First-principles data

HSE predicts that CsCo₂PuCl₈ (R32, No. 155) has a max abs(m) in Pu atomic spheres of 4.71 μ_B and a max abs(m) in Co atomic spheres of 2.57 μ_B.

HSE gives CuFeI₄ (I4̄, No. 82) a max abs(m) in Fe atomic spheres of 3.87 μ_B and a max abs(m) in I atomic spheres of 0.11 μ_B.